Crystal & Symmetry & Theory & Result \\
\hline
Ti$_{3}$V$_{2}$Mo$_{3}$ & Immm, #71 & DFT-r2SCAN & mean Bader charge (Ti) 1.06 e; mean Bader charge (V) 0.25 e; mean Bader charge (Mo) -1.23 e \\
Li$_{2}$SrGeO$_{2}$S$_{2}$ & C2, #5 & r2SCAN shifted to the HSE06 gap & onset of direct absorption at 1 per μm 4.78 eV; computed onset above band gap 0.05 eV; onset of direct absorption at 10 per μm 5.19 eV; direct absorption at 589 nm 0.00 per μm; efficiency of an ideal solar cell 0.5 μm thick by direct absorption 0.0 % \\